Ca<sub>3</sub>Zn<sub>3</sub>Sb<sub>4</sub> [I-43d], temperature: 300 / derived from AMSET without the carriers' screening of phonons (r²SCAN's bands fitted to HSE06's, with spin-orbit coupling), and from the phonons' Boltzmann equation (r²SCAN) / peak n-type ZT at room temperature with the calculated lattice thermal conductivity: 0.77
ZnAs [P2<sub>1</sub>/c], temperature: 300 / derived from AMSET without the carriers' screening of phonons (r²SCAN's bands fitted to HSE06's, with spin-orbit coupling), and from the phonons' Boltzmann equation (r²SCAN) / peak n-type ZT at room temperature with the calculated lattice thermal conductivity: 0.09
CsGaGe28P4 [F-43m], temperature: 300 / derived from AMSET without the carriers' screening of phonons (r²SCAN's bands fitted to HSE06's, with spin-orbit coupling), and from the phonons' Boltzmann equation (r²SCAN) / peak n-type ZT at room temperature with the calculated lattice thermal conductivity: 0.18